First-principles data

exchange reaction SnH(CH3)3(g) + SiH4(g) → SnH2(CH3)2(g) + SiH3CH3(g) / r2SCAN-D4//ωB97X-D3(BJ) (remark: not checked against measurements) / enthalpy of the singlet transition state relative to the separated reactants at 298 K: 242.7 kJ mol⁻¹
gas-phase silylation Cu(dmap)2 + Si2H6 → Cu(SiH3)(dmap) + SiH3OCH(CH2N(CH3)2)(CH3), dmap: 1-dimethylamino-2-propoxide / PW6B95-D3(BJ)//ωB97X-D3(BJ) (remark: not checked against measurements) / H(TS) − H(separated reactants) at 298 K on the doublet (S = 1/2) surface: 21.5 kJ mol⁻¹
protolysis reaction ZrCl4(g) + (CH3)3CNH2(g) → Zr((CH3)3CNH)Cl3(g) + HCl(g) / r2SCAN-D4//ωB97X-D3(BJ) (remark: the same calculation in ωB97M-V missed its lab check on activation energies; the saddle lies below the separated products) / enthalpy of the singlet transition state relative to the separated reactants at 298 K: 56.6 kJ mol⁻¹
protonolysis reaction SiBr4(g) + PH3(g) → PH2SiBr3(g) + HBr(g) / PBE0-D3(BJ)//ωB97X-D3(BJ) (remark: the same calculation in ωB97M-V missed its lab check on activation energies) / enthalpy of the singlet transition state relative to the separated reactants at 298 K: 122.8 kJ mol⁻¹
protonolysis reaction SiBr4(g) + (CH3)3CNH2(g) → SiBr3NHC(CH3)3(g) + HBr(g) / PBE0-D3(BJ)//ωB97X-D3(BJ) (remark: the same calculation in ωB97M-V missed its lab check on activation energies) / enthalpy of the singlet transition state relative to the separated reactants at 298 K: 28.8 kJ mol⁻¹
the gas-phase protolysis SiCl(CH3)3 + HBr → SiBrCl(CH3)2 + CH4 / r2SCAN-D4//ωB97X-D3(BJ) (remark: the same calculation in ωB97M-V missed its lab check on activation energies) / enthalpy of the singlet transition state relative to the separated reactants at 298 K: 127.8 kJ mol⁻¹
protolysis reaction TaCl5(g) + CH3C(O)OH(g) → Ta(CH3C(O)O)Cl4(g) + HCl(g) / CCSD(T)//ωB97X-D3(BJ) (remark: the same calculation in ωB97M-V missed its lab check on activation energies; part of the path wasn't followed, so the barrier may be higher; its basis overbinds saddles with such heavy atoms, so the barrier is probably too low) / enthalpy of the singlet transition state relative to the separated reactants at 298 K: -14.8 kJ mol⁻¹
gas-phase protolysis Nb((CH3)3CN)(N(CH3)2)3 + CH3CH(CH3)OH → Nb(CH3CH(CH3)O)((CH3)3CN)(N(CH3)2)2 + HN(CH3)2 / PBE0-D3(BJ)//ωB97X-D3(BJ) (remark: the same calculation in ωB97M-V missed its lab check on activation energies) / enthalpy of the singlet transition state relative to the separated reactants at 298 K: -29.2 kJ mol⁻¹
the gas-phase protolysis Sn(CH3)F3 + HF → SnF4 + CH4 / ωB97M-V//ωB97X-D3(BJ) (remark: this method missed its lab check on activation energies) / enthalpy of the singlet transition state relative to the separated reactants at 298 K: 117.5 kJ mol⁻¹
the gas-phase oxidative addition TaHCp2 + CH3OH → TaH2(CH3O)Cp2 / r2SCAN-D4//ωB97X-D3(BJ) (remark: the same calculation in ωB97M-V missed its lab check on activation energies; strong spin-orbit coupling is left out) / enthalpy of the singlet transition state relative to the separated reactants at 298 K: -17.3 kJ mol⁻¹
gas-phase abstraction reaction of SiCl(CH3)3 with OH to give SiCl(CH2)(CH3)2 and H2O / r2SCAN-D4//ωB97X-D3(BJ) (remark: the same calculation in ωB97M-V missed its lab check on activation energies) / H(TS) − H(separated reactants) at 298 K on the doublet (S = 1/2) surface: -25.7 kJ mol⁻¹
the gas-phase abstraction Rh(EtCp)(chd) + Br → Rh(cyclo[C(CHCH3)CHCHCHCH])(chd) + HBr, chd: 1,3-cyclohexadiene / ωB97M-V//ωB97X-D3(BJ) (remark: this method missed its lab check on activation energies; the saddle lies below the separated products) / H(TS) − H(separated reactants) at 298 K on the doublet (S = 1/2) surface: -7.7 kJ mol⁻¹
the gas-phase ligand exchange RhH(CO)4 + Ga(CH3)3 → Rh(CH3)(CO)4 + GaH(CH3)2 / PBE0-D3(BJ)//ωB97X-D3(BJ) (remark: not checked against measurements; a far lower saddle may exist) / enthalpy of the singlet transition state relative to the separated reactants at 298 K: 170.8 kJ mol⁻¹
the gas-phase abstraction Ga(CH3)3 + Br → Ga(CH2)(CH3)2 + HBr / CCSD(T)//ωB97X-D3(BJ) (remark: the same calculation in ωB97M-V missed its lab check on activation energies; the saddle lies below the separated products; its basis overbinds saddles with such heavy atoms, so the barrier is probably too low) / H(TS) − H(separated reactants) at 298 K on the doublet (S = 1/2) surface: 31.4 kJ mol⁻¹
the gas-phase ligand exchange AlF3 + SiH(CH3)3 → AlHF2 + SiF(CH3)3 / r2SCAN-D4//ωB97X-D3(BJ) (remark: not checked against measurements; the saddle lies below the separated products) / enthalpy of the singlet transition state relative to the separated reactants at 298 K: 0.2 kJ mol⁻¹
gas-phase abstraction Ru(cod)(CO)3 + H → Ru(cyclo[CH2CH2CHCHCH2CHCHCH])(CO)3 + H2, cod: 1,5-cyclooctadiene / ωB97M-V//ωB97X-D3(BJ) (remark: this method missed its lab check on activation energies) / H(TS) − H(separated reactants) at 298 K on the doublet (S = 1/2) surface: 13.5 kJ mol⁻¹
gas-phase abstraction reaction of In(CH3)3 with NH2 to give In(CH2)(CH3)2 and NH3 / r2SCAN-D4//ωB97X-D3(BJ) (remark: the same calculation in ωB97M-V missed its lab check on activation energies) / H(TS) − H(separated reactants) at 298 K on the doublet (S = 1/2) surface: -4.9 kJ mol⁻¹
exchange reaction ReF6(g) + SiH2Cl2(g) → ReClF5(g) + SiH2ClF(g) / PBE0-D3(BJ)//ωB97X-D3(BJ) (remark: not checked against measurements; strong spin-orbit coupling is left out) / H(TS) − H(separated reactants) at 298 K on the doublet (S = 1/2) surface: 105.6 kJ mol⁻¹
vapor-phase protolysis AlH(CH3)2 + (CH3)2NNH2 -> AlH(CH3N(CH3)NH)(CH3) + CH4 / ωB97M-V//ωB97X-D3(BJ) (remark: this method missed its lab check on activation energies) / enthalpy of the singlet transition state relative to the separated reactants at 298 K: 11.2 kJ mol⁻¹
the gas-phase abstraction Rh(Me-amd)(CO)2 + NH2 → Rh(CH3NC(CH2)NCH3)(CO)2 + NH3, Me-amd: N,N'-dimethylacetamidinate / PW6B95-D3(BJ)//ωB97X-D3(BJ) (remark: the same calculation in ωB97M-V missed its lab check on activation energies) / H(TS) − H(separated reactants) at 298 K on the doublet (S = 1/2) surface: 19.6 kJ mol⁻¹
the gas-phase protolysis Ti(N(CH3)2)3Cp + HCOOH → Ti(N(CH3)2)3(HCOO) + CpH / ωB97M-V//ωB97X-D3(BJ) (remark: this method missed its lab check on activation energies; part of the path wasn't followed, so the barrier may be higher) / enthalpy of the singlet transition state relative to the separated reactants at 298 K: 76.0 kJ mol⁻¹
gas-phase reaction Hf(MeCp)2(CH3)2 + Si(NH2)4 → Hf(MeCp)(CH3)2(NH2) + Si(NH2)3(cyclo[C(CH3)CHCHCHCH]), second reactant: a molecular model of an amino group; surface modeled: silicon nitride / ωB97M-V//ωB97X-D3(BJ) (remark: not checked against measurements; another of the model's groups binds in the highest saddle, which may lie too low) / enthalpy of the singlet transition state relative to the separated reactants at 298 K: 174.2 kJ mol⁻¹
protonolysis reaction Si(CH3)(NH2)3(g) + NH3(g) → Si(NH2)4(g) + CH4(g) / PBE0-D3(BJ)//ωB97X-D3(BJ) (remark: the same calculation in ωB97M-V missed its lab check on activation energies) / enthalpy of the singlet transition state relative to the separated reactants at 298 K: 165.8 kJ mol⁻¹
protonolysis reaction WO(CH3O)2F2(g) + CH3OH(g) → WO(CH3O)3F(g) + HF(g) / PBE0-D3(BJ)//ωB97X-D3(BJ) (remark: the same calculation in ωB97M-V missed its lab check on activation energies; the saddle lies below the separated products) / enthalpy of the singlet transition state relative to the separated reactants at 298 K: -11.5 kJ mol⁻¹
the gas-phase abstraction Rh(acac)3 + CH3 → Rh(CH3C(O)CHC(CH2)O)(acac)2 + CH4, acac: acetylacetonate / PBE0-D3(BJ)//ωB97X-D3(BJ) (remark: the same calculation in ωB97M-V missed its lab check on activation energies) / H(TS) − H(separated reactants) at 298 K on the doublet (S = 1/2) surface: 21.6 kJ mol⁻¹
gas-phase reaction of RuCl2(CO)2 with CH3OH giving the oxidative-addition product RuH(CH3O)Cl2(CO)2 / ωB97M-V//ωB97X-D3(BJ) (remark: this method missed its lab check on activation energies) / enthalpy of the singlet transition state relative to the separated reactants at 298 K: 124.3 kJ mol⁻¹
gas-phase reaction Ir(Me-amd)(CO)2 + OH → Ir(CH3NC(CH2)NCH3)(CO)2 + H2O, Me-amd: N,N'-dimethylacetamidinate / r2SCAN-D4//ωB97X-D3(BJ) (remark: the same calculation in ωB97M-V missed its lab check on activation energies) / H(TS) − H(separated reactants) at 298 K on the doublet (S = 1/2) surface: -48.7 kJ mol⁻¹
exchange reaction Ta(CH3)3Cl2(g) + SiCl(CH3)3(g) → Ta(CH3)2Cl3(g) + Si(CH3)4(g) / r2SCAN-D4//ωB97X-D3(BJ) (remark: not checked against measurements) / enthalpy of the singlet transition state relative to the separated reactants at 298 K: 166.7 kJ mol⁻¹
exchange reaction SiCl(CH3)3(g) + GeH4(g) → SiH(CH3)3(g) + GeH3Cl(g) / CCSD(T)//ωB97X-D3(BJ) (remark: not checked against measurements; its basis overbinds saddles with such heavy atoms, so the barrier is probably too low) / enthalpy of the singlet transition state relative to the separated reactants at 298 K: 217.2 kJ mol⁻¹
gas-phase protonolysis of (EtCp)Rh(CO)2 by N2H4, giving Rh(NH2NH)(CO)2 and EtCpH, EtCpH: 1-ethylcyclopentadiene / PW6B95-D3(BJ)//ωB97X-D3(BJ) (remark: the same calculation in ωB97M-V missed its lab check on activation energies) / enthalpy of the singlet transition state relative to the separated reactants at 298 K: 122.8 kJ mol⁻¹
gas-phase ligand-exchange reaction VCl4 + SiH3N(CH3)2 → V(N(CH3)2)Cl3 + SiH3Cl / r2SCAN-D4//ωB97X-D3(BJ) (remark: not checked against measurements) / H(TS) − H(separated reactants) at 298 K on the doublet (S = 1/2) surface: 22.0 kJ mol⁻¹
the gas-phase ligand exchange NiCl2 + SiH3N(CH3)2 → Ni(N(CH3)2)Cl + SiH3Cl / PW6B95-D3(BJ)//ωB97X-D3(BJ) (remark: not checked against measurements; the saddle lies below the separated products) / transition-state enthalpy relative to the separated reactants at 298 K for the triplet pathway: 0.3 kJ mol⁻¹